Crystal	Space group	System	Theory	Remark	Maximum site-projected spin moment [Bohr magnetons]
MnFe4Co4Ni	P4mm, No. 99	-	DFT (PBEsol)	-	2.295
IrSi4O10	P4/ncc	on the lattice of CoSi4O10	HSE06+D3	doubtful: two programs disagree under rVV10	1.935